Calculated properties

| Compound | Symmetry | Case | Method | Calculated widest gap near the Fermi level [eV] | Calculated gap between filled and empty levels [eV] |
|---|---|---|---|---|---|
| monoclinic Al₃PAs₂ | Pm | neutral v_As (site 3 of 4), 48-atom cell | r²SCAN | 0.968 | 0.430 |